DFT results

Compound  System  Theory  Remark  Length of the shortest silicon–oxygen bond [angstrom]  Largest bonded Si–O distance [angstrom]  Substrate–adsorbate bond distance d(Si–O) [angstrom]
dehydrated amorphous SiO2 surface exposing strained silicon atoms and bearing 1.4 free OH groups per square nanometer  surface Si atom (bonded to 3 O, and to O of the adsorbate; 1.5 Å below the adsorbate-free surface's top heavy atom) beside reacted hexafluoroacetylacetone (enol) (split into C5HF6O2 (on Si) and H (on O)), adsorbate coverage of 0.69 per nm²  r2SCAN+rVV10  one small patch, and a learned potential made the glass; the surface is metastable, as it has a lower form; other products may be lower  1.60  1.62  1.65